Computed values

rock-salt InN (cell parameters taken from ZrN) was studied in DFT (r2SCAN), where its bulk modulus B_0 equals 231 GPa. Experiment gives InN (rock-salt, Fm-3m) a bulk modulus of 163 GPa (high-pressure phase, zero-pressure value, energy-dispersive XRD).

Within DFT (LDA), β-La is found to have a bulk modulus B_0 of 29 GPa. As measured, it has a bulk modulus of 24.8 GPa (fcc).

alpha-Ta was studied in DFT (LDA), where its bulk modulus B_0 equals 218 GPa. In experiments on it, the bulk modulus is 194.2 GPa (shock wave).

Ca₃AsBr₃ (space group Pm3̄m, no. 221) (cell parameters taken from Ca₃AsCl₃) was studied in DFT-PBEsol, where its bulk modulus B_0 equals 54 GPa.

Ga2AlAs3 (space group P3m1) was studied in GFN1-xTB (tight binding), where its bulk modulus B_0 equals 57 GPa.

Within DFT (r2SCAN), L12 NbZn₃ is found to have a bulk modulus B_0 of 137 GPa.

Within DFT-PBE, Li2O (space group Fm-3m) is found to have a bulk modulus B_0 of 76 GPa. Experiment gives it a bulk modulus of 89 GPa (room temperature or extrapolated to static limit).

Within PET-OMat-S (machine-learned potential), AgCu₄Al₅ (space group C2/m, no. 12) is found to have a bulk modulus B_0 of 101 GPa.

TaSi₅C₆ (space group P3m1, no. 156) was studied in GFN1-xTB (tight binding), where its bulk modulus B_0 equals 188 GPa.

rock-salt SrSe (space group Fm-3m) was studied in DFT (r2SCAN), where its bulk modulus B_0 equals 45 GPa. When it is measured, the bulk modulus is 43 GPa (rock-salt).

Within MACE-MPA-0 (machine-learned potential), WRuIrPt (space group Pmm2) is found to have a bulk modulus B_0 of 348 GPa.

Within Tersoff (force field), wurtzite Si₀.₅Ge₀.₅ (space group P6₃mc, no. 186) is found to have a bulk modulus B_0 of 86 GPa.